* dhcp Pd: DFT (PBEsol) (remark: doubtful) N(E) within ~0.2 eV of EF 2.148 states/eV per atom, Drude plasma frequency for light polarized along c 4.408 eV [experimental value: Pd (Fm-3m): plasma energy 5.67 eV (from infrared Drude fit, optical)]
* monoclinic Si (C2/m, #12), +2% [100] uniaxial strain, lateral dimensions fixed: PET-OMat-S (machine-learned potential) strain energy Es 3.575 meV/atom, uniaxial stress (tension positive) 2.676 GPa